Simulation summary

Task: estimate the binary-encounter-Bethe (BEB) theory on Hartree-Fock orbitals with an ωB97M-V threshold result for gaseous AlH(NHtBu) (name: (tert-butylamido)hydridoaluminium) (remark: not checked against measurements).
Answer: total electron-impact ionization cross section Q_ion(8 eV) 0.183 Å², total electron-impact ionization cross section Q_ion(10 eV) 0.670 Å², total electron-impact ionization cross section Q_ion(12 eV) 1.32 Å², total electron-impact ionization cross section Q_ion(15 eV) 2.85 Å², total electron-impact ionization cross section Q_ion(20 eV) 6.49 Å² and total electron-impact ionization cross section Q_ion(30 eV) 11.6 Å²

Task: estimate the PBE0-D3(BJ)//ωB97X-D3(BJ) result for F⁻ production by DEA to gas-phase TaF2Cl2 with TaFCl2 as the neutral fragment (remark: not checked against measurements; a ground state's spin is unsure).
Answer: thermochemical threshold at 0 K 2.58 eV